rev-vdW-DF2 gives an ordered monolayer of the carboxylic acid C13H23F3O2 (R-COOH → RCOO* + ½ H2, R = 12,12,12-trifluorododecyl) on bare Ni(111) (3.85 molecules per nm², 1 per cell) (remark: not checked against measurements; uncertain by about 0.2 μB) a change in spin moment of the ferromagnetic slab upon adsorption of 0.1 μB per molecule.